Calculated properties

| Formula | Space group | System | Theory | Electron work function [eV] |
|---|---|---|---|---|
| HfTiN | Cmmm | (010) surface, 7.5 Å film | DFT (PBEsol) | 3.1 |